Simulation summary

[PBEsol+DMFT] ScV2Al4 (I4/mmm), at 8 GPa: largest screened d-shell local moment in the paramagnetic phase = 0.262 μB, max. d-shell μ_inst = 1.927 μB, m*/m_band = 1.248